crystal & case & theory & remark & +1/0 CTL referenced to the VBM of amorphous InGaZnO$_{4}$ [eV] & 0/-1 CTL referenced to the VBM of amorphous InGaZnO$_{4}$ [eV] \\
\hline
O vacancy with added N near the amorphous SiO$_{2}$/amorphous InGaZnO$_{4}$ interface (model 2) & distance from interface 2 into the amorphous InGaZnO$_{4}$: 0.5 Å & HISS & one site in one model; a metastable level in HSE06; the same calculation in HSE06 missed its lab check & 1.89 & 2.09 \\